First-principles data

Task: estimate the r²SCAN's bands fitted to HSE06's (with spin-orbit coupling) result for Ca2Sr2Sb2O (space group I4/mmm).
Answer: input bandgap (HSE06+SOC) 1.24 eV